Computed values

Q: What does Boltzmann equation in r2SCAN give for B6 O18 Ra7 Th1 [R-3, rhombohedral] (temperature: 300)?
A: The mean lattice thermal conductivity in r2SCAN at 300 K is 0.65 W/(m K), the lattice thermal conductivity in its worst direction at 300 K by the Boltzmann equation in r2SCAN is 0.59 W/(m K), the ratio of the best direction's lattice thermal conductivity to the worst's at 300 K by the Boltzmann equation in r2SCAN is 1.31, the mean width of the phonons, as a share of their frequency, at 300 K by the Boltzmann equation in r2SCAN is 6.27 % and the share of the lattice thermal conductivity that is tunnelling between modes at 300 K by the Boltzmann equation in r2SCAN is 47.08 %.

Q: What does DFT (PBEsol) give for Bi1 F1 S1 [P4/nmm, tetragonal]?
A: The volume is 17.6 Å³/atom.

Q: What does ensemble Monte Carlo (on r2SCAN's valleys corrected by HSE06, with an input set by hand) give for magnesium indium tin phosphide (MgIn3SnP5) [Cm, monoclinic] (bands: hse06, direction: fastest, kelvin: 300, field: 100, length: 50, deformation: 0.5) (remark: with an input chosen by hand)?
A: The maximum drift velocity of electrons is 2.18 10⁷ cm/s, the field at which electrons reach 90% of their maximum velocity is 12 kV/cm, the mean velocity of electrons over their first 50 nm at 100 kV/cm is 3.70 10⁷ cm/s and the electron mobility along the field by Monte Carlo is 3400 cm²/(V s).

Task: estimate the DFT (r2SCAN) result for lanthanum germanide (LaGe5) [Immm, orthorhombic].
Answer: net moment 0.00 μB/atom